Calculated properties

Within r2SCAN shifted to the HSE06 gap, Dion–Jacobson layered perovskite Ta2LaCsO7 is found to have a refractive index n (λ → ∞) of 1.96, an ε_inf of 3.86, a n(589 nm) of 2.00, a static electronic birefringence of 0.052, a refractive-index anisotropy at 589 nm of 0.050 and a V_d of 38.

Ga2Co2Y [I4/mmm, tetragonal] was studied in DFT (r2SCAN), where its total magnetic moment per atom equals 0.00 μB/atom.